Crystal  Symmetry  Method  Volume [Å³/atom]
orthorhombic ZrMoCr  No. 74  r²SCAN  17.2